Q: What does DFT-PBEsol give for SrAuZnGa (R3m, no. 160)?
A: The E_f is -0.44 eV atom⁻¹.

Task: estimate the DFT-PBEsol result for Cs₂MoOCl₅ (I4mm, no. 107).
Answer: lowest zone-center optical phonon frequency (negative if imaginary) 19.77 cm⁻¹

Q: What does DFT-HSE06 give for SrBiAsO₆ (P312, no. 149) (under biaxial strain of -2.4% in the (0001) plane)?
A: The cell volume per atom is 13.8 Å³/atom.

Q: What does MACE-MPA-0 (machine-learned potential) give for Sc₄SnO₈ (C2/m, no. 12)?
A: The cell volume per atom is 13.9 Å³/atom.

Q: What does DFT-r2SCAN give for wolframite-type ScNbO4 (P2/c) (+2% biaxial strain in the (001) plane)?
A: The cell volume per atom is 11.9 Å³/atom.

Task: estimate the evGW@r2SCAN result for PbMg₄Te₂Se₃ (Cm, no. 8).
Answer: computed direct band gap 3.319 eV

Q: What does DFT-r2SCAN give for FeCoB₂ (Imm2, no. 44)?
A: The polycrystalline shear wave velocity is 4.222 km/s and the elastic-constant Debye temperature TD is 692.6 K.

Task: estimate the HSE03 result for Ta₂PdAuAl₂ (C2/m, no. 12).
Answer: cell volume per atom 15.8 Å³/atom